Calculated properties

Formula, Space group, Case, Theory, Remark, Result, lab value
orthorhombic Na6InSn2, "Cmcm, #63", -, r²SCAN, -, average volume per atom 26.4 A^3/atom, -
monoclinic MgMn2(PO4)2, "P2_1/c, #14", -, r2SCAN+U, -, highest magnetic moment on any atom 4.21 Bohr magnetons; magnetisation μ0M 0.00 T; energetic preference for ferromagnetism over the lowest-lying alternative ordering -13 meV per magnetic atom, -
Na4PbO4, P-1, "temperature: 300, mass of: Pb, mass: 23.0", "Boltzmann equation in r2SCAN, with Pb's mass set to 23", -, "coherence fraction κC/(κP + κC) at room temperature from r2SCAN BTE calculations with one element's mass modified 18.30 %; r2SCAN BTE 4ph share of heat-carrying phonon scattering at room temperature with mass substitution on one element 12.5 %; κ-weighted median phonon MFP at room temperature with mass substitution on one element (Boltzmann transport, r2SCAN meta-GGA) 14.8 nm; lattice thermal conductivity along the a axis at room temperature from the Boltzmann transport equation in r2SCAN with the atomic mass of one element changed 3.01 W/mK; b-axis lattice thermal conductivity at room temperature (BTE, r2SCAN) with the atomic mass of one element changed 3.19 W/mK; phonon thermal conductivity in the c direction at room temperature from the BTE with r2SCAN force constants and one element assigned a different mass 3.01 W/mK", -
orthorhombic Sr2Pd3Sn5, "Ibam, #72", -, r²SCAN, -, density 7.47 g cm⁻³; energy relative to the most stable decomposition products -10 meV/atom; crystal binding energy relative to isolated atoms 3.88 eV atom⁻¹; Fermi-level density of states 0.35 per eV per atom, -
orthorhombic CaSnO3, -, (010) slab, r²SCAN, -, specific surface energy 1.39 J m⁻², -
orthorhombic Mo2NiB2, -, -, r²SCAN, -, calculated bandgap energy 0.00 eV, "band gap = 0 eV (metallic, no gap)"
rhombohedral KMn4Se8, "R-3m, #166", -, r²SCAN, -, average volume per atom 28.3 A^3/atom, -
Dy3CuSiS7, P63, -, the Bethe-Salpeter equation for an X-ray absorption spectrum (on r2SCAN's bands), at one of S's 3 sites, S K-edge XANES first-peak cross section (BSE) 0.22 Mb, -